Formula, Space group, Case, Method, Remark, Result
orthorhombic MoPt2S16W3Zn2, "Cmm2, No. 35", -, G0W0@r2SCAN (with r2SCAN's spin-orbit coupling added), -, theoretical least direct gap by G0W0 with spin-orbit coupling 2.17 eV; theoretical excess of the least direct gap over the band gap by G0W0 with spin-orbit coupling 0.03 eV
monoclinic Lu2MgO6Pt, "P21/c, No. 14", -, r2SCAN, -, density 9.90 g/cm³; energy above competing phases 42 meV/atom; cohesive energy 6.05 eV/atom
tetragonal CdLi2Se2, "P42/nmc, No. 137", -, "derived from HSE06, and from the study of doping limits (r2SCAN+rVV10, against HSE06's band edges)", -, span between the two doping limits 1.09 eV
LiScTi2N4, Ccc2, -, HSE06, -, volume 10 Å³ per atom
monoclinic CuO4Re, "P21/c, No. 14", -, r2SCAN+U+rVV10, -, energy of formation -1.5 eV per atom
orthorhombic CdF3In, "Pnma, No. 62", -, HSE06, -, theoretical band gap 3.2 eV
Li2BaSrGa2N4, P21, -, r2SCAN, -, energy of formation -0.7 eV per atom
hexagonal AgSe (10-10) surface, "P63mc, No. 186", -, r2SCAN, -, surface energy 0.1 J/m²
orthorhombic CsGaO6RhRu (001) surface, "C2221, No. 20", -, r2SCAN+rVV10, -, surface energy 0.4 J/m²
hexagonal Ba6BiMg2, "P-62m, No. 189", -, r2SCAN+rVV10, -, density 4.10 g/cm³; energy above competing phases 55 meV/atom; cohesive energy 2.49 eV/atom; states at Fermi level 0.68 per eV per atom
cubic Al7Pd17TaZn7, "F-43m, No. 216", -, r2SCAN, -, bulk modulus 168 GPa
tetragonal AgLaOS, "P4/nmm, No. 129", -, a fit to the RPA's screening (on r2SCAN's bands), -, inverse range of the screening 1.38 Å⁻¹
rhombohedral NiO3Sn, "R-3, No. 148", -, r2SCAN+U, -, density 6.71 g/cm³; energy above competing phases 52 meV/atom
orthorhombic AcNO2Zr, "Pna21, No. 33", -, r2SCAN, -, density 8.17 g/cm³; cohesive energy 6.98 eV/atom
CmTi2O6, C2/m, -, r2SCAN+U, -, shear modulus 67 GPa; Young's modulus 173 GPa
cubic MgPdSn, "F-43m, No. 216", -, r2SCAN, -, energy of formation -0.6 eV per atom
cubic AgCs2F6Sc, "Fm-3m, No. 225", -, r2SCAN+rVV10, -, volume 18 Å³ per atom
rhombohedral GePt14Zn, "R3m, No. 160", -, r2SCAN, -, net moment 0.0 μB per atom
triclinic CuGa4Li3O24Si8, "P1, No. 1", -, an optimally tuned hybrid with spin-orbit coupling, -, theoretical band gap 5.5 eV
orthorhombic As2C5Hf4Ti4, "Pmma, No. 51", -, r2SCAN, -, energy of formation -1.0 eV per atom
hexagonal CsHf3Te3 (12-30) surface, "P63/m, No. 176", -, r2SCAN+rVV10, -, surface energy 0.3 J/m²
Ti3Au3C2, P63/mmc, -, r2SCAN, -, net moment 0.0 μB per atom
tetragonal Hf7Pt8Sb4Sn4, "I-4m2, No. 119", -, r2SCAN+rVV10, -, volume 22 Å³ per atom
monoclinic AlIn7S8 (102) surface, "Pm, No. 6", -, r2SCAN+rVV10, -, surface energy 0.7 J/m²
trigonal Ge2I6Zn, "P-3m1, No. 164", -, r2SCAN+rVV10, -, density 5.24 g/cm³; energy above competing phases 40 meV/atom; cohesive energy 2.45 eV/atom
Zr3CdC2Te, P3m1, (0001) surface, r2SCAN, -, surface energy 0.5 J/m²
trigonal AuCs3I2, "P-3m1, No. 164", against: Si, G0W0@r2SCAN, -, theoretical band gap by G0W0 5.28 eV
calcite-type BInO3, -, carriers: electrons, HSE06, or more, "least vertical distance from the electrons' band to the next, near its edge, in HSE06 3 eV"
Zr2TiN3, I4/mmm, -, r2SCAN, -, energy of formation -1.9 eV per atom
trigonal Al10BeC4N12Si5, "P3m1, No. 156", -, HSE06, -, theoretical least direct gap 4.31 eV; density 3.27 g/cm³; energy above competing phases 38 meV/atom
triclinic Fe2O16Se4Zn (001) surface, "P-1, No. 2", -, the study of adsorption in HSE06 (starting from r2SCAN's structures), -, adsorption energy of H2O by HSE06 -0.89 eV; adsorption energy of NH3 by HSE06 -1.33 eV; adsorption energy of H2O less that of NH3 by HSE06 0.44 eV
cubic Cd3HgS4, "P-43m, No. 215", -, r2SCAN+rVV10, -, net moment 0.0 μB per atom